Computed values

| compound | system | functional | outward z-displacement of GeCl at time 171.88 fs [Å] | outward z-displacement of GeCl at time 215.6 fs [Å] |
|---|---|---|---|---|
| Si₀.₅Ge₀.₅(100)-(2×1) with one H on each dimer atom, then H replaced by Cl at 6.5 per nm² | recoil ejection of GeCl from the surface, single-trajectory result for a 7.012 eV outward normal recoil of the whole GeCl group, 2 Ge-Ge and 1 Ge-Si bonds to the surface, Ge 2.05 Å below the highest atom, 1.22 nm² cell at 0 K | r2SCAN molecular dynamics | 3.53 | 4.01 |